Simulation summary

Formula; Symmetry; Case; Theory; Remark; Result
gaseous TaClBr3⁺; -; singlet, cation of: tribromochlorotantalum; ωB97X-D3(BJ); -; "zero-point energy correction 0.119 eV; ω_min (harmonic) 81 cm⁻¹; maximum harmonic vibrational wavenumber 473 cm⁻¹"
YRu4Sn6; I-42m, No. 121; DFT-r2SCAN optimised crystal structure; HSE06 + Boltzmann transport with a constant relaxation time; the same calculation in r2SCAN missed its lab check on Hall coefficients for a constant mean free path; "ordinary RH at 295 K (H ∥ a, low-field limit, negative if electron-like) 2.89 ×10⁻¹⁰ m³/C; ordinary Hall coefficient R0 in the low-field limit (T = 295 K, H ∥ c, negative for electrons) 15.0 ×10⁻¹⁰ m³/C; ordinary ⟨RH⟩ (295 K, B → 0, orientation average) 6.92 ×10⁻¹⁰ m³/C"
titanium; P63/mmc, No. 194; bound vacancy–oxygen pair, oxygen with 5 Ti in its first coordination shell; RPBE on rescaled r2SCAN geometries; "not checked against measurements; a site further from the vacancy may bind it more"; "interstitial O–vacancy binding energy without zero-point correction (positive = attractive) 0.03 eV; Eb(O–vacancy) for interstitial O (positive = bound, incl. r²SCAN ZPE) 0.04 eV"
gaseous Si(NMe2)(OH); -; name: (dimethylamido)(hydroxo)silicon; ωB97M-V//ωB97X-D3(BJ); -; spin multiplicity of the ground state 1
otherwise H-terminated Si(001)-(2×1) with rebonded SB steps; -; "reaction SiHCl(g) → SiHCl* (addition to dangling bonds; the Si atom bridges the two sites) at the two atoms of the upper terrace's last dimer (bare Si and bare Si), surface cell area 4.73 nm²"; r2SCAN+rVV10; not checked against measurements; E_rxn (product vs. separated reactants) -3.39 eV
copper dialuminide; I4/mcm, No. 140; H interstitial defect (H_i); LAK + defect scattering theory; not checked against measurements; isotropic average of the dilute-limit defect resistivity per at.% 2.37 μΩ cm per at.%
gas-phase dissociative electron attachment e⁻ + InH2Me → InH2⁻ + CH3; -; -; r2SCAN-D4//ωB97X-D3(BJ); not checked against measurements; thermochemical threshold at 0 K 1.15 eV
low-density a-InGaZnO4 model with ρ = 5.53 g·cm⁻³; -; "O atom (bonded to 1 Ga and 2 Zn; 2.63 Å from the defect) at interstitial H (charge -1; as H on metal; nearest metals In at 1.9 Å, In at 2.0 Å, Zn at 2.2 Å, Ga at 3.2 Å and Zn at 3.3 Å)"; LAK on r2SCAN geometries; "such values missed their lab check; a learned potential made the glass; usually not the lowest form at this charge"; C_Q(¹⁷O) 4.41 MHz
excess Rh atom in non-crystalline Ru50Ta50; -; relaxed from the largest voids, site-averaged; PBEsol on r2SCAN geometries; "not checked against measurements; a learned potential made the glass"; formation energy with μ_Rh = E(bulk Rh) -0.16 eV
unsupported 6-cation-layer slab model of the brookite TiO2 (001) surface; -; indexed to lattice parameters 9.2, 5.4 and 5.1 Å, clean slab with relaxed in-plane lattice vectors, areas of the bulk-truncated slab; one-shot HSE06 on r2SCAN+rVV10 orbitals and geometries; "not checked against measurements; the k-mesh can miss a band edge"; ionization energy averaged over both surfaces 8.24 eV
one antimony atom on free-standing graphene with a six-atom hole (one ring) whose 6 rim atoms each carry one hydrogen atom; -; as adsorbed; r2SCAN+rVV10; this method missed its lab check; magnitude of z relative to the sheet midplane 2.81 Å
gas-phase dissociative electron attachment e⁻ + SiCl2(NMe3) → SiCl(NMe3) + Cl⁻; -; -; B2GP-PLYP-D3(BJ)//ωB97X-D3(BJ); not checked against measurements; thermochemical threshold at 0 K 0.90 eV
gas-phase dissociative ionization e⁻ + Rh(Me-amd)(CO)2 → Rh(CO)2 + Me-amd⁺ (rearranged) + 2 e⁻; -; Me-amd: N,N'-dimethylacetamidinato; B2GP-PLYP-D3(BJ)//ωB97X-D3(BJ); not checked against measurements; thermochemical threshold at 0 K 12.23 eV
*Si3H8 → *SiH3SiH2 + *SiH3 on the Si-terminated (111) facet of NiSi2; -; -; optB88-vdW//rev-vdW-DF2; the same calculation in rev-vdW-DF2 missed its lab check; "Ea from the adsorbed reactant 0.94 eV; energy of the activated complex relative to the reactant in the gas phase 0.30 eV"
the gas-phase dissociative ionization e⁻ + MnMe → Mn⁺ + CH3 + 2 e⁻; -; -; ωB97M-V//ωB97X-D3(BJ); "not checked against measurements; a ground state's spin is unsure"; thermochemical threshold at 0 K 8.75 eV
gaseous FeCl2(CO)2; -; name: dicarbonyldichloroiron; binary-encounter-Bethe (BEB) theory on Hartree-Fock orbitals with an ωB97M-V threshold; "not checked against measurements; Hartree-Fock's electronic state may differ from DFT's"; "total ionisation cross section σ_ion for 70 eV electrons 14.0 Å²; total ionisation cross section σ_ion for 100 eV electrons 13.9 Å²; total ionisation cross section σ_ion for 200 eV electrons 11.6 Å²; total ionisation cross section σ_ion for 500 eV electrons 7.16 Å²; total ionisation cross section σ_ion for 1000 eV electrons 4.45 Å²"
amorphous indium gallium zinc oxide with an atomic ratio of In:Ga:Zn = 1:1:2; -; Zn atom (bonded to 4 O at 1.87 to 2.09 Å), defect-free, melt-quenched sample 4; r2SCAN with semicore states; "such values missed their lab check; a learned potential made the glass"; QCC C_Q for Zn-67 -34.9 MHz
gas-phase reaction Hf(NHtBu)4 → Hf(NHtBu)3 + NHtBu; -; -; ωB97M(2)//PBE0-D3(BJ); not checked against measurements; ΔH_diss(298 K) of the bond 422.2 kJ mol⁻¹
clean C54-TiSi2(001) surface; -; reaction Ru(dmbd)(CO)3 → Ru(dmbd)(CO)2* + CO* (Ru(dmbd)(CO)3 = tricarbonyl(2,3-dimethylbutadiene)ruthenium), 1.57 nm² surface unit cell; r2SCAN+rVV10; "other bonds change too; the slab has a lower form"; "QTAIM charge of the reacting Ti atom at the transition state 1.34 e; QTAIM charge of the reacting Si atom at the transition state 0.32 e; QTAIM charge of the reacting Ru atom at the transition state 0.51 e; QTAIM charge of the reacting C atom at the transition state -1.04 e"
Ag_4 cluster on monolayer WS2; -; adsorption only, no surface reaction; RPA@PBEsol//r2SCAN+rVV10; "not checked against measurements; its convergence wasn't tested"; energy of the heaped or upright form less the flat-lying form -0.14 eV
gas-phase reaction SiH3I → SiH3 + I; -; -; CCSD(T)//PBE0-D3(BJ); -; ΔH_diss(298 K) of the bond 303.2 kJ mol⁻¹
Hacac* on Rh(211); -; Hacac: acetylacetone (enol); detailed balance with unit sticking on r2SCAN+rVV10//rev-vdW-DF2; "the same calculation in rev-vdW-DF2 missed its lab check on binding energies; the slab's lower magnetic state isn't used"; "log10 of the desorption rate constant in s⁻¹ at 200 °C -6.9; log10 of the desorption rate constant in s⁻¹ at 300 °C -2.5; log10 of the desorption rate constant in s⁻¹ at 400 °C 0.5"
an extra O atom in amorphous Ti35Si22N43; -; in one cell, at the highest saddle of the easiest endless path, with nearby atoms Si 1.83, Ti 1.94, Ti 2.04, Ti 2.13 Å away; DFT (r2SCAN); a learned potential made the glass; "net Bader charge of the oxygen atom -1.37 e; approximate volume change per added O atom 12.5 Å^3; change in the cell's magnetic moment on adding O -0.74 μB; maximum atomic displacement in the host (occurring for N) 1.05 Å"
magnesium oxide; Fm-3m, No. 225; Ni interstitial defect (Ni_i), most stable configuration on the diffusion path; hybrid DFT (HSE06); not checked against measurements; "lowest principal elastic dipole moment at charge 0 (positive sign: defect expands the lattice) 13.7 eV; intermediate eigenvalue of the elastic dipole tensor in charge state 0 (positive for lattice expansion) 22.4 eV; P1 in the 0 charge state (elastic dipole principal values ordered P1 ≥ P2 ≥ P3, positive for dilatation of the crystal) 36.6 eV"
gaseous Pt(CO)2(PF3); -; name: dicarbonyl(trifluorophosphine)platinum; ωB97M-V//ωB97X-D3(BJ); -; "platinum 5d content of the orbital vacated by vertical electron removal 44 %; carbon 2p content of the orbital vacated by vertical electron removal 13 %; phosphorus 3s content of the orbital vacated by vertical electron removal 11 %; oxygen 2p content of the orbital vacated by vertical electron removal 11 %; phosphorus 3p content of the orbital vacated by vertical electron removal 6 %; carbon 2s content of the orbital vacated by vertical electron removal 6 %"
bare monoclinic HfO2(-111); -; ordered monolayer of the phosphonic acid C6H6F9O3P (R-PO(OH)2 → RPO3H* + H*, R = 1H,1H,2H,2H-perfluorohexyl, H* on a surface anion), 3.44 molecules per nm², 3 per cell; rev-vdW-DF2; "this kind of calculation missed its lab check; such tilts were far too large"; average chain tilt angle with respect to the surface normal 39 deg
wurtzite aluminum nitride; P63mc, No. 186; aluminum–nitrogen divacancy (V_Al–V_N), most stable configuration of each charge state; hybrid DFT (HSE06); not checked against measurements; "ΔEf (q = 0) at a hydrostatic volume change ΔV/V0 = -1.5% 156 meV; ΔEf (q = 0) at a hydrostatic volume change ΔV/V0 = +1.5% -174 meV; E_form(ε_biax = -2%) − E_form(ε_biax = 0), (001) plane, q = 0 334 meV; E_form(ε_biax = +2%) − E_form(ε_biax = 0), (001) plane, q = 0 -547 meV; strain-induced shift in formation energy for the lowest-energy defect orientation, uniaxial stress along [100], -1% strain, q = 0 60 meV; strain-induced shift in formation energy for the lowest-energy defect orientation, uniaxial stress along [100], +1% strain, q = 0 -107 meV"
thermal ALD of TiAl on Al-terminated γ-TiAl(110) from Ti(CH3CH(CH3)O)4, then AlH(CH3)2; -; doses: 10 Pa for 2 s then 100 Pa for 10 s, with 5 s purges; a mean-field microkinetic model on RPBE//rev-vdW-DF2 (worse than guessing on published processes); "this model missed its lab check; the model has no sink for the precursor's carbon, so any that stays limits growth; saturation is unsure, as dense layers rebuild the surface; the cycles deposit an excess of the co-reactant's metal, with solid C favoured; the co-reactant alone keeps depositing its own metal"; "net number of Al atoms deposited per unit area per cycle at 300 °C 3.5 atoms/nm²; net number of Ti atoms deposited per unit area per cycle at 300 °C 0.00 atoms/nm²; net number of Al atoms deposited per unit area per cycle at 400 °C 240 atoms/nm²; net number of Ti atoms deposited per unit area per cycle at 400 °C 0.00 atoms/nm²"
polar Pca2₁ HfO2 containing Ca on 3.12% of cation sites together with compensating O-site vacancies on 1.56% of O sites; -; (001)-oriented film at -2% biaxial strain, single Hf31CaO63 special quasirandom structure, lowest unconstrained polarization-switching path found for 32 formula units; HSE06 on r2SCAN+rVV10 geometries; not checked against measurements; energy barrier to polarisation reversal, ΔEb 31.8 meV per formula unit
amorphous indium gallium zinc oxide with an atomic ratio of In:Ga:Zn = 4:2:3; -; O atom (bonded to 1 In and 1 Ga at 1.79 to 2.01 Å), defect-free, melt-quenched sample 4; DFT (r2SCAN); "such values missed their lab check; a learned potential made the glass; the sign means little, as η is near 1"; "C_Q(¹⁷O) -5.12 MHz; ηQ 0.97"
Al0.83Sc0.17N in the flat-layer P6_3/mmc-type hexagonal structure (planarity imposed), 8.33% of cation sites occupied by Gd; -; zero stress, one Al36Sc8Gd4N48 special quasirandom structure (SQS); HSE06 on r2SCAN+rVV10 geometries; "this method missed its lab check; 4f levels left out"; calculated band gap Eg (counting any defect levels) 2.81 eV
Al(C7H5O2)(H2O)5²⁺ (aq); -; "octahedral, singlet, ligand bound by 1 carboxyl O; ligand, in any protonation state: benzoate"; ωB97M-V/SMD//B3LYP-D4 with 12 explicit outer waters; -; net IAO charge on the outer-sphere waters 0.72 e